Calculated properties

We ran r2SCAN+rVV10 on the removal of one surface atom as ZnF2(g) on reconstructed fluorinated wurtzite ZnO(10-10) surface bearing F, after replacement of 0.7 O atoms per nm² with 2 F each (surface unit cell of 1.34 nm²) (remark: not checked against measurements; a rebuilt layer, which a real surface needn't reach; an upper bound) and found that its lowest-energy removal cost among the sites examined, any ligands taken off the surface is 3.29 eV.
We ran r2SCAN+rVV10 on the band of the bend of OH bonded to two Al (the highest in wavenumber of 3 such; one mode per cell) at the reacting site before the step O-H* + SiMe2(NMe2)2 → O-SiMe2(NMe2)* + HNMe2 on hydroxylated α-Al<sub>2</sub>O<sub>3</sub>(0001) (15.3 bridging OH/nm²) (1.4 nm² supercell) (remark: such values missed their lab check in r2SCAN+rVV10) and found that its harmonic frequency is 931 cm^-1 and its harmonic vibrational frequency upon H-to-D isotopic substitution is 706 cm^-1.
When the gas-phase dissociative electron attachment e⁻ + InH2(NEt2) → InH(NEt2) + H⁻ is calculated with CCSD(T)//ωB97X-D3(BJ) (remark: not checked against measurements), the 0 K thermochemical limit for the reaction is 2.32 eV.
When the Al-Ru complex formed by replacing two Cu atoms with one Al and one Ru in Cu [Fm-3m] (supercell size: 108 sites) is calculated with r2SCAN meta-GGA (remark: not checked against measurements; only an order of magnitude, with no vibrational entropy), the log₁₀ K<sub>eq</sub> for the pairing reaction X + Y ⇌ XY at 100 °C (dilute limit, concentrations normalized per host atom) is 4.6 and the log₁₀ K<sub>eq</sub> for the pairing reaction X + Y ⇌ XY at 400 °C (dilute limit, concentrations normalized per host atom) is 3.1.
We ran DD-r2SCAN on Mn on Si's site in zinc-blende SiGe [F-43m] (an ordered alloy, net spin 3 μB at charge 0 and 4 μB at charge -1) (remark: may be a broken-symmetry spin state; other motions may carry the capture; such barriers missed their lab check, and real ones can be far lower) and found that its Marcus barrier for hole capture in charge state -1 is 0.40 eV.
When MoO2Cl2 adsorbed on surface-hydroxylated (-111)-oriented monoclinic HfO<sub>2</sub> carrying 2.3 terminally bound and 2.3 bridged OH per nm² (1.31 nm² surface unit cell) is calculated with HSE06-D3(BJ)//r2SCAN+rVV10 (remark: not checked against measurements), the energy change on adsorption of the intact molecule (negative if bound) is -2.44 eV.
We ran transition-state theory on ωB97M-V//r2SCAN+rVV10 on the reaction O-H* + Si2Cl6 → O-Si(SiCl3)Cl2* + HCl at a full inhibitor layer of (dimethylamino)trimethylsilane (bound by SiMe3(NMe2) + H* → SiC3H9* + C2H7N; 0.7 per nm²) on methylated a-SiO<sub>2</sub> (SiOCH model) with 2.8 Si-CH<sub>3</sub> and 1.4 OH per nm² (lateral cell area 1.45 nm², under 10 Pa of gas) (remark: not checked against measurements; one patch of a glass that a learned potential made; the slab may have a lower form; with estimated vibrations) and found that its Arrhenius activation energy for reaction from the adsorbed state (400 °C) is 1.33 eV, its log10 of the rate constant from the adsorbed state in s⁻¹ at 400 °C is 1.6, its decadic logarithm of the reverse reaction rate constant, k in s⁻¹, at 400 °C is 1.8, its E<sub>a</sub> for desorption of the gaseous product (Arrhenius, 400 °C) is 0.21 eV, its log10 of the desorption rate constant of the gaseous product in s⁻¹ at 400 °C is 12.9 and its log10 of the reactive sticking coefficient at 400 °C is -12.0.
We ran r2SCAN+rVV10 on polar Pca2₁ ZrO<sub>2</sub> containing Al on 6.25% of cation sites together with compensating O-site vacancies on 1.56% of O sites ((001) film, -3% biaxial strain, Zr<sub>30</sub>Al<sub>2</sub>O<sub>63</sub> SQS cell, single domain, axis 1 = long axis, axis 3 ∥ P (fluorite reference)) (remark: not checked against measurements) and found that its elastic tensor component C<sub>44</sub> is 74 GPa, its elastic tensor component C<sub>55</sub> is 79 GPa and its elastic tensor component C<sub>66</sub> is 124 GPa.
When gaseous Cr(OH)2⁻ (sextet, anion of: dihydroxochromium) is calculated with r2SCAN-D4//ωB97X-D3(BJ), the electronic energy gap (quartet minus sextet) is 0.40 eV.
We ran CCSD(T)//ωB97X-D3(BJ) on gaseous SiHCl2I (name: dichloroiodosilane) and found that its ionization energy without geometry relaxation is 10.12 eV and its IP_ad is 9.76 eV.
We ran TASK on an O vacancy decorated with NH near the interface of amorphous Al<sub>2</sub>O<sub>3</sub> on amorphous InGaZnO<sub>4</sub> (within non-crystalline InGaZnO<sub>4</sub>, 0.2 Å from interface no. 1) (remark: one site in one model; the passivant doesn't stay bonded at the defect; includes a wider rearrangement of the stack; an unsure charge correction; the same calculation in HSE06 missed its lab check) and found that its E<sub>t</sub> − E<sub>v</sub> (+4/+3), a-InGaZnO<sub>4</sub> is 1.07 eV.
We ran r2SCAN+rVV10//rev-vdW-DF2 on SiH<sub>2</sub>I<sub>2</sub>(ads) → SiH<sub>2</sub>I(ads) + I(ads) on Si-terminated RhSi(011) (MnP type, axes b < a < c) (remark: the same calculation in rev-vdW-DF2 missed its lab check; it probably has a faster way to split) and found that its activation energy from the adsorbed reactant is 0.56 eV and its apparent activation energy relative to the gas-phase reactant is -0.27 eV.
We ran HISS on a Si dangling bond (backed by three Si, a centre of the Pb family) near the interface of Si(110)/SiO<sub>2</sub> interface (at a depth of 0.9 Å in the Si from interface 2) (remark: one site in one model; shallow levels aren't counted) and found that its thermodynamically stable charge state with the Fermi level at the Si valence band maximum is 1 e and its stable defect charge at the n-type limit of the Si gap (E<sub>F</sub> = E<sub>CBM</sub>) is 0.00 e.
We ran r2SCAN+rVV10 on one Na atom on free-standing monolayer h-BN with a 21.8° tilt boundary of pentagons and heptagons, with N-N bonds (where it lands from above, in a periodic sheet of 96 atoms) (remark: the cell has a second, opposite boundary) and found that its energy of the highest occupied state referenced to the atom-side vacuum level is -3.13 eV and its energy of the lowest unoccupied state referenced to the atom-side vacuum level is -2.11 eV.
We ran r2SCAN+rVV10//rev-vdW-DF2 on Al(CH3) adsorbed on Al-terminated γ-TiAl(110) (remark: the same calculation in rev-vdW-DF2 missed its lab check; the slab's lower magnetic state isn't used) and found that its formation energy relative to Al(s), CH<sub>4</sub>(g) and H<sub>2</sub>(g) is -0.33 eV.
We ran ωB97X-D3(BJ) on gaseous CH2FCN⁺ (doublet, cation of: fluoroacetonitrile) and found that its bond length between C and F is 1.323 Å, its bond length between C and H is 1.126 Å, its C–C separation is 1.425 Å and its bond length between C and N is 1.193 Å.
When Cr on Mo's site in free-standing monolayer MoSi2N4 is calculated with HSE06 hybrid DFT (remark: such values missed their lab check), the ε(+1/0) − E<sub>v</sub> is -0.14 eV, the E<sub>c</sub> − ε(+1/0) is 2.42 eV, the ε(+1/0) − E<sub>vac</sub> is -5.94 eV, the ε(0/−1) − E<sub>v</sub> is 1.97 eV, the E<sub>c</sub> − ε(0/−1) is 0.32 eV and the ε(0/-1) − E<sub>vac</sub> is -3.83 eV.
We ran B2GP-PLYP-D3(BJ)//ωB97X-D3(BJ) on dissociative ionization of gaseous Ru(CO)(NH<sub>3</sub>) by electron impact to give Ru(CO) + NH<sub>3</sub>⁺ + 2 e⁻ (remark: not checked against measurements) and found that its 0 K thermochemical limit for the reaction is 11.33 eV.
When the gas-phase dissociative electron attachment e⁻ + SnMe2(iPr) → SnMe2⁻ + iPr is calculated with PBE0-D3(BJ)//ωB97X-D3(BJ) (remark: not checked against measurements), the 0 K thermochemical limit for the reaction is 0.54 eV.
When La-doped polar orthorhombic ZrO<sub>2</sub> (Pca2₁) with La on 6.25% of cation sites, compensating vacancies on 1.56% of O sites, and the dopants filling adjacent cation planes normal to b in turn (Zr<sub>30</sub>La<sub>2</sub>O<sub>63</sub> simulation cell under stress-free conditions, homogeneous 180° switching through the Pbcm structure with oxygen crossing the metal-atom planes) is calculated with r2SCAN+rVV10, the anion switching displacement relative to the cations (mean) is 0.710 Å and the effective charge per anion over the polarisation reversal path is -2.03 e.
We ran HSE06 (partly with r2SCAN force constants) + T-matrix and Boltzmann transport on V on Si's site in 4H-SiC [P63mc] (4H polytype, quasi-cubic (k) Si site, charge +1, no free-carrier scattering, 1e20 defects/cm³) (remark: the same calculation in r2SCAN missed its lab check on dopants that give free carriers; from a small supercell, whose images affect the defect strongly) and found that its mean phonon-defect scattering rate at 2 THz (mass perturbation only) is 0.050 ns⁻¹, its mean phonon-defect scattering rate at 3 THz (mass perturbation only) is 0.29 ns⁻¹, its mean phonon-defect scattering rate at 4 THz (mass perturbation only) is 1.1 ns⁻¹, its mean phonon-defect scattering rate at 6 THz (mass perturbation only) is 11 ns⁻¹, its mean phonon-defect scattering rate at 8 THz (mass perturbation only) is 75 ns⁻¹ and its mean phonon-defect scattering rate at 12 THz (mass perturbation only) is 37 ns⁻¹.
We ran HSE06 hybrid DFT on LuPd2Si2 [I4/mmm] (remark: not checked against measurements) and found that its ballistic conductance per unit area across the (001) plane is 0.831 ×10¹⁵ S/m², its ballistic conductance per unit area across the (100) plane is 0.575 ×10¹⁵ S/m², its ballistic conductance per unit area across the (110) plane is 0.549 ×10¹⁵ S/m², its ballistic conductance per unit area across the (101) plane is 0.630 ×10¹⁵ S/m², its ballistic conductance per unit area across the (111) plane is 0.572 ×10¹⁵ S/m² and its average Sharvin conductance per unit area over all plane orientations is 0.673 ×10¹⁵ S/m².
We ran r2SCAN meta-GGA on an O atom (bonded to 1 In and 3 Zn; 3.35 Å from the defect) at an O vacancy (charge 0; the missing O was bonded to 1 In and 3 Zn; nearest metals Zn at 1.6 Å, Zn at 1.8 Å, In at 1.9 Å, Zn at 3.1 Å and Zn at 3.2 Å) in In-Zn-O in the amorphous phase (In:Zn at. ratio 1:3) (remark: not checked against measurements; a learned potential made the glass; it may ionize in a larger cell; with the core hole its sign may differ) and found that its initial-state chemical shift of the O 1s binding energy from its mean in the defect-free film is 0.24 eV and its initial-state O 1s core-level binding energy shift relative to the same atom in the defect-free structure is -0.05 eV.
When a short-circuited MoN(0001)/Hf<sub>0.5</sub>Zr<sub>0.5</sub>O<sub>2</sub>(001)/MoN(0001) capacitor with a polar Pca2_1 film and N-terminated electrodes (monodomain ordered-alloy ferroelectric 8 cation layers thick, NiAs-type MoN constrained to its in-plane lattice, abrupt interfaces, polarization with respect to Fm-3m fluorite) is calculated with LDA on r2SCAN+rVV10 geometries (remark: the same calculation in r2SCAN+rVV10 missed its lab check; the electrode is strained by up to 8.1%; an electrode reconstructed; includes any change in the interface's bonding), the change in electron barrier height on polarisation reversal (pointing away from the electrode minus towards it) is -0.33 eV.